scalar-relativistic CCSD(T) run on an isolated pair of neutral Ne and Ca atoms, lowest electronic state found, relative to the separate atoms (remark: not checked against measurements) finished: interaction energy (0.4 Å apart) = 946.2 eV, interaction energy (0.45 Å apart) = 706.9 eV, interaction energy (0.5 Å apart) = 521.5 eV, interaction energy (0.6 Å apart) = 289.6 eV, interaction energy (0.7 Å apart) = 171.0 eV, interaction energy (0.8 Å apart) = 107.5 eV
rev-vdW-DF2 run on loss of one H atom from adsorbed (CH3)3CNH2 to the Mo(110) surface, leaving CH3C(CH2)(CH3)NH2* and H* (remark: this method missed its lab check) finished: activation barrier from the adsorbed reactant = 0.64 eV, energy of the transition state relative to the gas-phase reactant = -0.70 eV
r²SCAN run on cubic BN, Sb_{B}, q = +1, 1 unpaired spin finished: displacement of Sb from the lattice site = 0.16 Å
r²SCAN run on an extra In atom in amorphous Al3O3N, charge +3, mean over cells' lowest sites (remark: this method missed its lab check; a learned potential made the glass) finished: distance from In to its nearest atom = 2.05 Å